TiVRuSn (F-43m), (110) surface, 11.1 Å film / vdW-DF-cx / magnetic moment: 0.70 μB/atom
La$_2$Rh$_4$NiAs$_3$ (C222), Pb$_{\mathrm{As}}$ (4-fold site), 1 in every 9 substituted / DFT (PBEsol) (remark: doubtful: it relaxed to a cell whose proportions differ from the given one's by over 8%) / substitution energy: 1.95 eV
Ta$_2$V$_2$CN$_3$ (P3m1), C$_{\mathrm{i}}^{0}$, cell size N$_{atoms}$ = 32 / vdW-DF2 / density of states within about 0.4 eV of the Fermi level: 0.595 states/eV per atom
Zr$_{11}$TiPdIn$_3$ (P4mm) / r2SCAN+SOC / density of states within about 0.4 eV of the Fermi level: 1.010 states/eV per atom
Ru$_4$RhAl$_5$ (P4/m) / DFT (PBEsol) / formation energy: -0.74 eV/atom
Zr$_4$Ni$_4$LiAg (P4/m) / optPBE-vdW / volume: 17.0 Å³/atom
zinc tantalate (P4$_2$/mnm), Ru$_{\mathrm{Ta}}$, 1 in every 8 substituted / DFT (r2SCAN) / net spin moment of the cell: 3 μB
Rh2CoNi5Ag4 (P1) / DFT (PBEsol) / formation energy: 0.21 eV/atom
HfNbTi2O8 (Immm), neutral O vacancy (next to 1 Nb and 2 Ti), 36-atom cell / DFT (r2SCAN) / density of states within about 0.4 eV of the Fermi level: 0.318 states/eV per atom / spin polarisation near the Fermi level: 54.19 % / net spin moment of the cell: 2.996 μB / largest spin moment on one atom: 0.326 μB
WAl (Fd$\bar{3}$m), (111) facet, t$_{film}$ = 10.8 Å / DFT (r2SCAN) / surface energy: 2.28 J/m2
Pd$_3$Sn$_4$ (R$\bar{3}$m) / DFT (PBEsol) (remark: without LO-TO splitting) / highest zone-center phonon: 209 cm-1
Y$_3$Bi$_2$S (P$\bar{3}$m1), (10$\bar{1}$0) facet, t$_{film}$ = 14.6 Å / vdW-DF2 (remark: doubtful: it includes the strain energy of another functional's geometry) / surface energy: 1.03 J/m2
TiVN (P4/nmm) / DFT (r2SCAN) / density of states within about 0.2 eV of the Fermi level: 0.452 states/eV per atom
CsFeF$_4$ (P4/nmm), Ra$_{\mathrm{Cs}}$ (site 2 of 2), 1 in every 4 substituted / DFT (r2SCAN) (remark: not the ground state; doubtful: the cell's symmetry or starting geometry may have kept it from a lower structure) / substitution energy: -3.21 eV
europous iodide (P2$_1$/c), (010) facet, t$_{film}$ = 8.1 Å / HISS / largest spin moment on one atom: 6.982 μB
Sr$_2$Pd$_4$SnSb$_3$ (P$\bar{4}$m2) / DFT (r2SCAN) / lattice constant a: 4.630 Å / lattice constant c: 10.87 Å
MgMoIr$_2$ (P4/mmm), Pt$_{\mathrm{Ir}}$, 1 in every 16 substituted / vdW-DF (remark: doubtful: it includes the strain energy of another functional's geometry) / substitution energy: -0.43 eV
NaBeP (P4/nmm), (100) facet, t$_{film}$ = 11.2 Å / vdW-DF3-opt1 / ionization potential: 3.80 eV
Sr$_2$Rh, (111) film, ca. 8 Å thick, outermost strontium exchanged for lanthanum / DFT (r2SCAN) / work function: 2.60 eV
SrLaGa$_2$ (P$\bar{1}$) / DFT (r2SCAN) / density of states within about 0.4 eV of the Fermi level: 0.710 states/eV per atom
PdAu3Cu3Sn5 (Cm) / HSE12s / density of states within about 0.4 eV of the Fermi level: 0.312 states/eV per atom
GeSi$_5$C$_5$Sn (P3), P$_{\mathrm{Si}}$ (site 1 of 3), 1 in every 15 substituted / hybrid DFT (HSE06) / calculated widest gap near the Fermi level: 2.467 eV / calculated gap between filled and empty levels: 0.000 eV
Ga2AlAsSb2 (Pm), Si substituting for Ga (site 3 of 4), 1 in 8 / DFT (r2SCAN) (remark: doubtful) / substitution energy: 1.46 eV
ordered Mg$_{0.25}$Zn$_{0.75}$S$_{0.75}$Te$_{0.25}$ (Pm), Li$_{\mathrm{Zn}}$ (site 3 of 3), doped with 8.33% lithium / DFT (r2SCAN) / lattice constant a: 6.604 Å / lattice constant b: 3.875 Å / lattice constant c: 6.989 Å / mean distance from the doped site to its 4 nearest neighbours: 2.499 Å / change in volume per atom: -0.648 %